Relaxed structures from a DFT study of Si on P's site at the In core of the 90° Shockley partial in InP (F-43m)

They can include metastable forms and reference structures, such as a clean host or a free molecule. Learned potentials proposed many of the starting structures, and made any amorphous part.

The defect in the dipole's cell (In288P287Si, net moment 1 μB), relaxed in r2SCAN:
576
Lattice="20.4103 -20.5032 0.021 22.9027 20.5032 -0.0398 0 0 16.707" pbc="T T T"
P 11.423 -10.683 0.028
P 21.137 -7.261 0.003
P 28.302 -7.263 0.002
In 8.962 -6.378 0.01
In 23.545 -6.397 0.001
In 30.702 -6.43 0.023
P 30.781 -3.864 0.009
P 37.692 -3.93 -0.003
P 8.847 -3.823 0.042
P 16.495 -3.841 -0.003
P 23.695 -3.836 -0.003
In 3.961 -2.986 0.002
In 18.935 -2.986 0
P 3.563 -0.436 0.038
P 36.88 2.933 -0.009
P 22.071 2.99 -0.011
P 15.003 3.104 -0.01
In 17.38 3.902 -0.002
In 24.488 3.867 -0.014
P 17.442 6.444 0.006
P 24.6 6.421 -0.007
P 31.884 6.357 0.039
In 34.31 7.244 -0.004
In 19.834 7.284 -0.004
In 27.021 7.269 -0.002
P 12.649 9.798 -0.012
P 19.843 9.834 0.003
P 27.055 9.828 -0.008
In 15.044 10.629 0.033
In 22.239 10.695 -0.01
In 29.476 10.687 0.003
P 29.443 13.248 -0.02
P 22.186 13.253 -0.016
In 17.393 14.026 -0.005
In 24.593 14.106 -0.025
In 19.639 17.492 -0.035
In 8.167 0.443 0.071
In 31.867 3.78 0.113
P 15.007 13.177 0.088
In 14.548 0.588 0.194
In 33.184 -3.087 0.287
P 33.932 -0.616 0.9
In 12.059 0.592 1.468
P 36.005 -0.63 1.739
P 12.758 -3.725 1.932
In 12.675 -6.306 2.031
P 30.049 -0.497 2.006
In 25.384 0.448 1.991
In 40.855 0.448 2.03
P 11.43 3.036 2.023
In 6.743 3.91 2.048
In 9.061 7.291 2.038
In 23.221 17.51 2.048
P 22.851 20.06 2.03
P 17.627 -17.507 2.085
In 20.038 -16.648 2.09
P 19.913 -14.094 2.09
P 27.079 -14.05 2.071
In 15.031 -13.266 2.097
In 22.318 -13.238 2.09
P 15.038 -10.688 2.093
P 22.285 -10.682 2.088
P 29.447 -10.672 2.08
In 31.858 -9.896 2.09
In 10.22 -9.768 2.116
In 17.464 -9.823 2.095
In 24.683 -9.819 2.088
P 31.844 -7.359 2.093
P 17.519 -7.257 2.1
P 24.72 -7.264 2.086
P 10.236 -7.185 2.104
In 19.944 -6.403 2.094
In 27.119 -6.419 2.085
P 27.227 -3.861 2.076
P 5.22 -3.815 2.105
P 20.103 -3.842 2.1
In 36.513 -3.143 2.1
In 22.525 -2.967 2.082
In 29.622 -3.038 2.094
In 7.651 -2.93 2.148
In 15.281 -2.935 2.06
P 15.902 -0.443 2.118
P 22.943 -0.426 2.058
In 4.776 0.429 2.13
In 18.275 0.425 2.107
P 4.388 2.978 2.071
P 18.508 2.982 2.085
P 25.709 2.994 2.062
In 35.547 3.717 2.079
In 28.163 3.827 2.072
In 13.79 3.944 2.055
In 20.901 3.855 2.083
P 35.511 6.311 2.07
P 21.006 6.412 2.086
P 28.244 6.393 2.08
P 13.842 6.477 2.086
In 30.678 7.242 2.13
In 16.248 7.265 2.096
In 23.407 7.282 2.084
P 16.246 9.809 2.116
P 23.438 9.841 2.081
P 30.707 9.821 2.094
In 18.637 10.663 2.093
In 25.851 10.7 2.079
P 18.586 13.215 2.093
P 25.814 13.261 2.07
In 20.973 14.086 2.074
In 28.234 14.127 2.072
P 20.834 16.642 2.056
In 34.225 -6.539 2.223
P 7.225 -0.386 2.262
P 33.035 2.882 2.25
P 34.164 -4.001 2.409
In 32.352 0.416 2.65
P 12.319 -0.426 3.852
P 39.568 -0.438 4.048
In 28.828 0.43 4.039
In 37.088 0.424 3.988
In 11.643 -2.896 4.089
P 26.442 -0.437 4.131
In 1.128 0.433 4.146
P 14.927 2.971 4.123
P 36.853 2.966 4.147
P 7.875 3.108 4.145
In 39.291 3.839 4.127
In 10.264 3.942 4.117
P 10.256 6.483 4.121
P 24.432 16.648 4.139
In 19.634 17.525 4.131
P 21.225 -17.519 4.179
In 23.623 -16.658 4.183
P 16.278 -14.105 4.179
P 23.503 -14.104 4.179
In 18.698 -13.246 4.177
In 25.895 -13.243 4.176
P 11.424 -10.686 4.195
P 18.678 -10.687 4.178
P 25.851 -10.693 4.176
In 28.247 -9.866 4.171
In 13.836 -9.769 4.173
In 21.09 -9.829 4.177
P 21.141 -7.27 4.176
P 28.247 -7.325 4.175
P 13.864 -7.186 4.154
In 30.66 -6.591 4.188
In 16.312 -6.366 4.184
In 23.545 -6.403 4.174
In 9.036 -6.243 4.193
P 30.641 -4.068 4.166
P 37.699 -3.904 4.202
P 16.433 -3.802 4.194
P 23.689 -3.846 4.169
P 9.069 -3.635 4.199
In 3.936 -2.998 4.182
In 18.899 -2.966 4.181
In 26.092 -2.984 4.163
P 3.529 -0.452 4.167
P 19.357 -0.433 4.237
In 14.712 0.398 4.196
In 21.788 0.437 4.177
P 29.357 2.948 4.183
P 22.088 2.988 4.166
In 17.314 3.832 4.165
In 24.505 3.859 4.155
P 17.41 6.39 4.181
P 24.617 6.421 4.164
P 31.88 6.351 4.243
In 34.312 7.233 4.163
In 12.653 7.291 4.172
In 19.805 7.25 4.173
In 27.037 7.284 4.165
P 12.641 9.83 4.175
P 19.829 9.806 4.177
P 27.082 9.852 4.164
In 15.051 10.615 4.212
In 22.225 10.677 4.17
In 29.506 10.735 4.174
P 22.175 13.235 4.162
P 29.511 13.315 4.158
In 17.394 14.043 4.187
In 24.579 14.092 4.156
In 31.851 3.774 4.332
P 15.026 13.154 4.264
In 8.352 0.587 4.381
In 32.927 -3.124 4.488
P 32.253 -0.636 5.127
In 10.839 0.585 5.645
P 30.174 -0.631 5.949
P 36.124 -0.503 6.134
In 40.814 0.433 6.143
In 29.583 -3.125 6.239
In 25.353 0.462 6.248
P 11.434 3.034 6.174
In 13.822 3.858 6.222
In 28.129 3.857 6.244
P 13.836 6.414 6.24
In 9.062 7.284 6.218
P 25.804 13.243 6.242
In 20.972 14.092 6.247
In 28.222 14.103 6.244
P 20.826 16.651 6.222
In 23.213 17.52 6.222
P 22.842 20.071 6.186
P 17.6 -17.518 6.261
In 20.017 -16.66 6.266
P 19.901 -14.103 6.27
P 27.08 -14.06 6.274
In 15.073 -13.221 6.268
In 22.309 -13.247 6.268
P 15.054 -10.655 6.258
P 22.276 -10.69 6.269
P 29.448 -10.675 6.261
In 31.853 -9.874 6.288
In 10.221 -9.77 6.281
In 17.479 -9.813 6.264
In 24.674 -9.829 6.264
P 17.531 -7.254 6.259
P 24.707 -7.275 6.266
P 31.844 -7.335 6.299
P 10.234 -7.186 6.277
In 19.953 -6.402 6.263
In 27.107 -6.448 6.267
In 12.671 -6.303 6.266
P 27.191 -3.895 6.263
P 5.197 -3.846 6.259
P 20.109 -3.846 6.257
P 12.739 -3.717 6.273
In 36.506 -3.05 6.275
In 22.53 -2.975 6.259
In 7.615 -2.934 6.255
In 15.243 -2.921 6.304
P 6.981 -0.442 6.299
P 22.945 -0.435 6.267
In 4.617 0.424 6.286
In 18.115 0.431 6.31
P 4.379 2.983 6.255
P 18.485 2.976 6.257
P 25.688 3.005 6.255
In 20.891 3.841 6.25
In 35.641 3.84 6.276
In 6.749 3.894 6.254
P 21.001 6.401 6.259
P 28.233 6.416 6.262
P 35.561 6.397 6.251
In 16.231 7.246 6.27
In 23.405 7.268 6.251
In 30.665 7.268 6.307
P 16.241 9.795 6.297
P 23.435 9.827 6.255
P 30.703 9.84 6.27
In 18.635 10.647 6.265
In 25.848 10.683 6.252
P 18.592 13.198 6.265
In 34.236 -6.529 6.367
P 15.654 -0.38 6.419
P 33.22 2.938 6.431
P 34.189 -3.986 6.485
In 33.845 0.464 6.821
P 10.563 -0.443 8.018
In 29.126 0.437 8.191
In 37.361 0.402 8.169
In 28.276 -9.819 8.348
P 13.893 -7.225 8.334
P 8.843 -3.816 8.342
P 16.491 -3.841 8.346
In 26.101 -2.959 8.344
In 11.263 -2.92 8.272
P 39.747 -0.455 8.279
P 26.64 -0.431 8.261
In 1.099 0.427 8.348
In 21.753 0.441 8.336
P 36.879 2.933 8.345
P 7.938 2.986 8.311
P 22.069 2.989 8.345
P 29.391 2.976 8.311
P 15.003 3.104 8.334
In 10.29 3.91 8.26
In 17.379 3.901 8.348
In 24.486 3.866 8.341
In 39.292 3.853 8.324
P 24.599 6.42 8.347
P 10.255 6.453 8.298
In 34.311 7.245 8.342
In 12.658 7.256 8.323
In 19.834 7.282 8.349
P 12.649 9.796 8.339
P 27.055 9.827 8.347
In 22.238 10.693 8.343
P 22.182 13.25 8.337
P 29.444 13.248 8.34
In 17.393 14.025 8.349
In 24.589 14.102 8.332
P 24.44 16.658 8.307
In 19.638 17.492 8.321
P 21.218 -17.52 8.356
In 23.613 -16.653 8.357
P 16.28 -14.091 8.361
P 23.509 -14.095 8.357
In 18.699 -13.236 8.36
In 25.895 -13.205 8.352
P 11.423 -10.682 8.369
P 18.674 -10.675 8.359
P 25.873 -10.655 8.354
In 13.841 -9.795 8.353
In 21.087 -9.82 8.356
P 21.137 -7.26 8.358
P 28.303 -7.264 8.356
In 8.961 -6.37 8.375
In 16.332 -6.395 8.352
In 23.545 -6.397 8.355
In 30.702 -6.431 8.377
P 30.782 -3.865 8.363
P 37.692 -3.93 8.352
P 23.695 -3.836 8.351
In 3.95 -2.99 8.354
In 18.931 -2.986 8.352
P 3.519 -0.446 8.402
P 19.344 -0.448 8.358
In 8.179 0.41 8.358
P 17.442 6.444 8.358
P 31.884 6.357 8.391
In 27.02 7.268 8.354
P 19.841 9.832 8.356
In 15.043 10.628 8.385
In 29.476 10.688 8.364
P 15.006 13.176 8.441
In 31.867 3.781 8.465
In 33.184 -3.087 8.641
In 14.544 0.592 8.551
P 33.933 -0.617 9.254
In 12.038 0.618 9.786
P 36.005 -0.63 10.095
P 12.765 -3.7 10.293
In 25.383 0.447 10.345
P 11.433 3.06 10.347
P 17.625 -17.507 10.441
In 20.035 -16.647 10.446
P 19.912 -14.093 10.446
P 27.088 -14.071 10.425
In 22.316 -13.236 10.442
P 15.035 -10.685 10.447
P 22.284 -10.68 10.442
P 29.448 -10.678 10.432
In 31.859 -9.898 10.441
In 17.46 -9.822 10.449
In 24.683 -9.82 10.443
P 31.844 -7.36 10.446
P 24.721 -7.265 10.441
In 19.941 -6.404 10.447
In 27.119 -6.421 10.439
In 12.658 -6.286 10.387
P 27.227 -3.863 10.43
P 5.206 -3.817 10.439
In 22.522 -2.968 10.435
In 29.623 -3.039 10.447
In 15.275 -2.941 10.411
P 30.05 -0.498 10.359
P 22.942 -0.427 10.413
In 40.851 0.448 10.392
P 4.392 2.989 10.423
P 18.5 2.981 10.44
P 25.707 2.992 10.416
In 35.546 3.72 10.432
In 28.162 3.825 10.425
In 6.764 3.883 10.374
In 20.895 3.853 10.438
In 13.796 3.956 10.392
P 35.509 6.314 10.421
P 21.002 6.409 10.44
P 28.243 6.39 10.434
P 13.843 6.487 10.433
In 9.065 7.284 10.381
In 16.25 7.268 10.446
In 23.403 7.28 10.438
P 23.435 9.838 10.434
P 30.708 9.816 10.449
In 18.639 10.664 10.446
In 25.847 10.698 10.435
P 18.587 13.216 10.447
P 25.813 13.258 10.423
In 20.974 14.086 10.429
In 28.235 14.125 10.439
P 20.838 16.642 10.41
In 23.227 17.509 10.402
P 22.845 20.058 10.399
In 15.029 -13.263 10.451
In 10.222 -9.772 10.46
P 17.516 -7.256 10.455
P 10.235 -7.204 10.453
P 20.1 -3.843 10.452
In 36.514 -3.143 10.455
In 7.65 -2.957 10.506
P 7.196 -0.395 10.547
P 15.866 -0.442 10.494
In 4.754 0.442 10.461
In 18.248 0.425 10.475
In 30.677 7.24 10.484
P 16.247 9.812 10.469
In 34.225 -6.54 10.576
P 33.034 2.883 10.603
P 34.165 -4.002 10.763
In 32.352 0.416 11.003
P 12.225 -0.393 12.211
In 37.087 0.426 12.344
In 11.577 -2.894 12.441
P 39.566 -0.439 12.408
In 28.829 0.429 12.391
In 10.302 3.954 12.445
P 21.231 -17.519 12.532
In 23.625 -16.647 12.532
P 16.276 -14.104 12.532
P 23.505 -14.097 12.532
In 18.695 -13.245 12.532
In 25.9 -13.248 12.524
P 11.421 -10.687 12.547
P 18.676 -10.686 12.531
P 25.854 -10.698 12.528
In 28.25 -9.869 12.523
In 13.829 -9.763 12.525
In 21.088 -9.829 12.53
P 21.139 -7.271 12.529
P 28.248 -7.328 12.529
P 13.857 -7.179 12.505
In 30.66 -6.592 12.541
In 16.305 -6.365 12.538
In 23.543 -6.402 12.526
In 9.04 -6.221 12.546
P 30.641 -4.069 12.52
P 16.433 -3.802 12.546
P 23.688 -3.846 12.521
Si 9.069 -3.628 12.545
In 3.956 -3 12.535
In 18.896 -2.97 12.534
In 26.091 -2.985 12.515
P 3.552 -0.448 12.523
P 26.444 -0.439 12.483
In 1.145 0.432 12.503
In 21.783 0.435 12.531
P 29.357 2.947 12.536
P 14.916 2.99 12.475
P 22.083 2.986 12.52
P 36.851 2.968 12.502
P 7.913 3.111 12.501
In 17.313 3.836 12.52
In 39.29 3.84 12.482
In 24.501 3.855 12.508
P 17.407 6.394 12.535
P 24.612 6.415 12.518
P 10.26 6.489 12.475
In 34.311 7.235 12.516
In 12.659 7.295 12.522
In 19.804 7.252 12.527
In 27.031 7.276 12.519
P 12.642 9.832 12.529
P 19.829 9.807 12.53
P 27.074 9.839 12.517
In 22.226 10.679 12.523
In 29.495 10.726 12.528
P 22.177 13.237 12.516
P 29.514 13.292 12.51
In 17.395 14.044 12.541
In 24.582 14.095 12.509
P 24.444 16.652 12.493
In 19.638 17.525 12.485
P 37.703 -3.904 12.557
P 19.352 -0.436 12.59
In 14.655 0.429 12.554
P 31.88 6.349 12.596
In 15.052 10.616 12.565
P 15.027 13.155 12.618
In 8.228 0.587 12.671
In 31.85 3.773 12.685
In 32.926 -3.124 12.842
P 32.252 -0.636 13.481
In 10.961 0.608 14.149
P 30.174 -0.631 14.302
P 36.122 -0.503 14.488
In 40.823 0.433 14.497
P 11.422 3.078 14.546
P 22.854 20.072 14.542
P 17.603 -17.517 14.613
In 20.021 -16.66 14.617
P 19.902 -14.103 14.622
P 27.087 -14.064 14.624
In 15.071 -13.22 14.621
In 22.308 -13.246 14.622
P 15.051 -10.655 14.609
P 22.276 -10.689 14.621
P 29.45 -10.675 14.615
In 31.855 -9.874 14.643
In 10.224 -9.779 14.643
In 17.476 -9.813 14.618
In 24.674 -9.828 14.613
P 17.529 -7.254 14.61
P 24.706 -7.275 14.617
P 10.235 -7.21 14.633
In 19.951 -6.403 14.616
In 27.107 -6.448 14.619
In 12.66 -6.297 14.617
P 27.19 -3.895 14.616
P 5.205 -3.832 14.63
P 20.108 -3.848 14.61
P 12.76 -3.708 14.61
In 29.583 -3.125 14.592
In 36.506 -3.05 14.628
In 7.649 -2.964 14.595
In 22.529 -2.976 14.612
P 22.95 -0.438 14.615
In 4.656 0.449 14.625
In 25.356 0.461 14.599
P 4.389 2.999 14.603
P 18.481 2.977 14.611
P 25.689 3.003 14.607
In 20.888 3.841 14.604
In 35.639 3.842 14.631
In 6.764 3.892 14.623
In 13.838 3.87 14.588
In 28.128 3.855 14.598
P 13.833 6.423 14.598
P 20.999 6.401 14.612
P 28.232 6.412 14.615
P 35.558 6.4 14.607
In 16.232 7.249 14.627
In 9.069 7.284 14.577
In 23.404 7.269 14.605
P 23.435 9.829 14.609
P 30.703 9.834 14.622
In 18.636 10.649 14.619
In 25.848 10.687 14.603
P 18.594 13.2 14.619
P 25.809 13.247 14.595
In 20.975 14.094 14.6
In 28.23 14.112 14.581
P 20.835 16.653 14.577
In 23.225 17.52 14.576
P 31.844 -7.335 14.653
In 34.237 -6.529 14.721
In 15.249 -2.921 14.662
P 7.043 -0.436 14.686
In 18.104 0.431 14.658
In 30.664 7.266 14.661
P 16.242 9.797 14.652
P 34.189 -3.986 14.838
P 15.638 -0.374 14.757
P 33.219 2.939 14.785
In 33.844 0.464 15.174
P 10.533 -0.47 16.434
In 29.127 0.436 16.545
In 37.361 0.402 16.52
In 11.273 -2.958 16.602
P 39.747 -0.455 16.628
P 26.64 -0.431 16.614
P 21.223 -17.522 16.705
In 23.617 -16.653 16.715
P 16.28 -14.092 16.713
P 23.511 -14.095 16.709
In 18.7 -13.236 16.713
In 25.894 -13.2 16.699
P 18.674 -10.676 16.711
P 25.873 -10.652 16.702
In 13.843 -9.799 16.706
In 21.087 -9.82 16.71
In 28.276 -9.817 16.701
P 13.896 -7.23 16.679
In 16.333 -6.396 16.705
In 26.101 -2.959 16.697
P 19.355 -0.449 16.695
In 1.129 0.427 16.694
In 21.761 0.442 16.682
P 7.935 3.007 16.695
P 29.391 2.976 16.664
In 10.291 3.921 16.662
In 39.293 3.853 16.675
P 10.255 6.46 16.663
In 12.66 7.258 16.688
P 24.449 16.664 16.67
